[optB86b-vdW] NaBa3Ta2O9 (P-3m1), neutral Ta vacancy, 45-atom cell, from the pure elements (remark: doubtful: it includes the strain energy of another functional's geometry): defect formation energy = 15.86 eV
[r2SCAN] MgIn2P2 (P63/mmc), (10-10) surface, 13.6 Å film: work function = 5.06 eV